{"compound": "Fe2MnNi", "space_group": "I4/mmm, no. 139", "system": "neutral Fe-on-Ni antisite defect (FeNi), 36 atoms per supercell", "method": "DFT-PBEsol", "remark": "doubtful", "average outward displacement of the defect's nearest neighbors [Å]": -0.009, "maximum host-atom displacement Δr_max [Å]": 0.013}
{"compound": "Cd3MgS4Te2Zn2", "space_group": "Cm, no. 8", "method": "DFT-HSE06", "volume per atom [Å3/atom]": 26.0}
{"compound": "O5PW", "space_group": "C2/c, no. 15", "method": "HSE12", "remark": "doubtful: the average over energy may be far from the value at the Fermi level itself, and can even change the other way", "average DOS within approximately ±0.4 eV of the Fermi level [states/eV per atom]": 0.208}
{"compound": "C3SiZr4", "space_group": "P63/mmc, no. 194", "system": "neutral native C interstitial (C(i)), 64-atom supercell, referenced to the pure elements", "method": "DFT-r2SCAN", "remark": "doubtful", "energy of formation [eV]": 0.85}
{"compound": "AlAs2Ga2N", "space_group": "Cm, no. 8", "system": "neutral Al vacancy (VAl), 36-atom supercell, referenced to the pure elements", "method": "DFT-HSE06", "remark": "doubtful: it includes the strain energy of another functional's geometry", "energy of formation [eV]": 4.70}
{"compound": "AgSnY2", "space_group": "P4/mmm, no. 123", "system": "neutral Y vacancy (VY), 32-atom supercell, referenced to the pure elements", "method": "DFT-PBEsol", "energy of formation [eV]": 1.82}
{"compound": "AsPd2Se(001)", "space_group": "P21/c, no. 14", "system": "film thickness 8.5 Å", "method": "AM05", "E_vac − E_F [eV]": 4.87}
{"compound": "rhombohedral molybdenum disulfide", "system": "I at the S position (IS) (site 2 of 2), sublattice concentration 1/32", "method": "r2SCAN+D3(BJ)-ATM", "substitution energy [eV]": 2.33}